First-principles data

At the r2SCAN level, BAs (space group No. 216) ([100] compression with full transverse and shear relaxation) shows a separation of the boron–arsenic neighbours most extended by the load at 10% applied compressive strain of 2.043 Å, a separation of the boron–arsenic neighbours most extended by the load at 12% applied compressive strain of 2.042 Å, a separation of the boron–arsenic neighbours most extended by the load at 14% applied compressive strain of 2.042 Å, a separation of the boron–arsenic neighbours most extended by the load at 16% applied compressive strain of 2.043 Å, a separation of the boron–arsenic neighbours most extended by the load at 18% applied compressive strain of 2.045 Å and a separation of the boron–arsenic neighbours most extended by the load at 20% applied compressive strain of 2.048 Å.